First-principles data

Within PBEsol on HSE06 geometries, antisite gallium on the phosphorus sublattice (Ga_{P}) in gallium monophosphide (GaP) (charge -1, spin 1/2, about Cs symmetry, nucleus: P with 4 Ga at 2.35 to 2.37 Å, 3.97 Å from the atom with the most spin) (remark: the isotropic part lacks core polarization; in a test radical the isotropic part was over 25% off the all-electron value) is found to have a ³¹P isotropic hyperfine interaction a_iso of 30.6 MHz and an anisotropic part of the ³¹P hyperfine tensor, (A∥ − a_iso)/2 of 10.9 MHz.